Calculated properties

According to r2SCAN ΔSCF on r2SCAN+rVV10 geometries, a surface O atom (bonded to H and 3 Y; 0.6 Å below the adsorbate-free surface's top heavy atom) beside reacted acetic acid (split into C2H3O2 (on Y) and H (on O)) on hydroxylated bixbyite Y2O3(111) surface with 3.1 bridging OH groups per nm² (surface concentration Γ = 0.52 nm⁻²) (remark: its lab check passed, but had no case like this; other products may be lower) has an EB(O 1s) (adsorbate-free surface E_vac = 0, calibrated to one experimental line) of 535.76 eV, an O 1s core-level shift with respect to the substrate line of 2.86 eV, a ΔBE_initial(O 1s) vs. substrate peak of 1.54 eV and a relaxation contribution to the O 1s chemical shift with respect to the substrate peak of 1.32 eV.
At the r2SCAN+rVV10 level, an isolated slab with 12 metal-atom layers built from bulk ferroelectric Pca21 HfO2 in the (011) orientation (P ∥ c, 1×2 cell, 1 O²⁻ moved (P− face → P+ face) per 74 Å²) (remark: not checked against measurements; the bare film is only metastable) shows a reaction energy per pair of charges placed on the surfaces, relative to the clean slab (negative if favourable) of -3.017 eV and a ΔIP vs. bare film (bulk VBM reference, mean of both surfaces) of 0.02 eV.
According to ωB97X-D3(BJ), the reactant complex of the gas-phase protolysis Rh(CH2CHCH2)3 + CH3C(O)OH → Rh(CH2CHCH2)2(CH3C(O)O) + CH3CHCH2 (in the singlet electronic state) has a ΔS(298 K, 1 bar) relative to separated reactants of -164.9 J/(mol K) and a Hirshfeld fragment charge (first reactant) of 0.04 e.
According to LAK on r2SCAN geometries, an O atom (bonded to 3 In and 1 Zn; 2.44 Å from the defect) at an O vacancy (charge 0; the missing O was bonded to 3 In and 1 Zn; nearest metals Zn at 1.6 Å, In at 2.1 Å, In at 2.3 Å, In at 2.8 Å and In at 2.9 Å) in amorphous oxide with a metal composition of In:Ga:Zn = 5:1:6 (remark: such values missed their lab check; a learned potential made the glass) has an electric quadrupole coupling constant C_Q of the O-17 nucleus of 2.40 MHz.
At the optB88-vdW//rev-vdW-DF2 level, the AlH(CH3)2* → Al(CH3)2* + H* step on an Al3Sc(111) slab with Al/Sc termination and 2.5 acac per nm² already adsorbed (2.03 nm² cell, acac: acetylacetonate) (remark: the same calculation in rev-vdW-DF2 missed its lab check on clean surfaces' barriers; the layer rearranges into a higher form than its reference, and a lower one may exist; the clean surface was searched harder than the layer; it binds differently on the clean surface; the clean surface's cell may differ in width) shows a transition-state energy relative to that on the clean surface, both referenced to the gas phase of 0.49 eV.
According to r²SCAN, w-ZnS:Cd with Cd at 50% of cation sites (zero external stress, random alloy modelled by one Zn24Cd24S48 SQS, no domain walls) (remark: not checked against measurements) has a piezoelectric coefficient e33 of 0.33 C/m², a piezoelectric coefficient e31 of -0.20 C/m², a piezoelectric coefficient e15 of -0.16 C/m² and a substrate-clamped piezoelectric coefficient (e31,f) of -0.33 C/m².
At the collision-limit rate theory on PBE0-D3(BJ)//ωB97X-D3(BJ) level, the gas-phase reaction GaF3 + CH3CH2OH → Ga(CH3CH2O)F2 + HF (remark: the same calculation in ωB97M-V missed its lab check on rates; no saddle was found, and the real rate may be far lower; the pair may be trapped as a complex) shows an upper-bound log₁₀[k∞(100 °C)/(cm³ molec⁻¹ s⁻¹)] of -11.8, an upper-bound log₁₀[k∞(200 °C)/(cm³ molec⁻¹ s⁻¹)] of -11.4, an upper-bound log₁₀[k∞(300 °C)/(cm³ molec⁻¹ s⁻¹)] of -11.2 and an upper-bound log₁₀[k∞(400 °C)/(cm³ molec⁻¹ s⁻¹)] of -11.0.
According to r2SCAN with half a core hole, an O atom (neighbours Ga at 1.92 Å (which has 4 O), Zn at 1.96 Å (4 O), Zn at 2.07 Å (4 O), Zn at 2.08 Å (4 O); 2.9 Å from the defect) at an O vacancy (charge +2; the missing O was bonded to 2 In and 2 Zn; nearest metals In at 2.4 Å, Zn at 2.4 Å, In at 2.4 Å, Zn at 2.5 Å and Zn at 3.2 Å) in a-InGaZnO4 model prepared by cooling at 270 K/ps (remark: such values missed their lab check; a learned potential made the glass) has an O K-edge absorption onset shift relative to the same atom without the defect of 0.38 eV and an E_centroid(with defect) − E_centroid(without defect) for the same atom's O K-edge absorption of -0.14 eV.
According to PBEsol with a finer k-mesh on r2SCAN+rVV10 geometries, a ferroelectric Pca2_1 Hf0.5Zr0.5O2(001) film sandwiched between Ti-terminated TiN(111) electrodes under short-circuit conditions (8 cation planes thick, ordered alloy, rock-salt TiN strained to fit the film, abrupt single-domain model, polarization counted from cubic fluorite, with Zr in place of all the outermost cations at its top interface, polarized toward the top interface) (remark: the same calculation in HSE06 missed its lab check; electrons in the film probably pin an interface's barrier) has a conduction-band offset from the electrode Fermi level (P away from the interface) of 0.69 eV, an electron injection barrier at the electrode to which the polarization points of 0.32 eV, a depth of the valence-band maximum below the electrode Fermi level (P away from the interface) of 3.34 eV and an EF − EV at the interface that the polarisation points towards of 3.70 eV.
At the r²SCAN level, the complex formed by the hydrogen interstitial and a tin substitutional (H_i–Sn_C) in cubic diamond (carbon) (energetically preferred configuration in each charge state) (remark: the pair may not be bound) shows a relaxation volume in charge state -1 with the Fermi level at the valence band maximum of 22.3 Å^3, a charge-state -1 relaxation volume, Fermi level pinned to the conduction band edge of 21.4 Å^3, a min. slope of formation energy vs. (001) biaxial tensile strain across orientational variants of the defect, q = -1, EF = VBM of -1221 meV/%, a biaxial strain coefficient of the defect formation energy ((001) plane, tensile positive), highest value over all orientations, charge state -1, Fermi energy at the valence-band edge of -918 meV/%, a rate of change of the formation energy with uniaxial-stress tensile strain along [110], q = -1, Fermi energy at the valence band edge, lowest value over orientations of -739 meV/% and a maximum strain derivative of the defect formation energy over orientations, uniaxial tension along [110], charge state -1, Fermi level at the VBM of -445 meV/%.
According to optB88-vdW//rev-vdW-DF2, the surface reaction HCHO* → HCO* + H* over η2-CuAl(001) (Al/Cu termination, b < c < a setting) (remark: the same calculation in rev-vdW-DF2 missed its lab check) has an activation energy (Ea) relative to the adsorbed reactant state of 0.83 eV and an apparent activation barrier, referenced to the gas-phase reactant of -1.48 eV.
According to PBEsol on rescaled r2SCAN geometries, the C-O pair (interstitial C and interstitial O) in W [Im-3m] (108-site supercell, 2.51 Å apart, sharing 2 host neighbours, C beside 6 W, O beside 4 W) (remark: not checked against measurements; the interaction reaches far, so further shells and periodic images may matter) has an Eb (positive if bound) of 0.508 eV.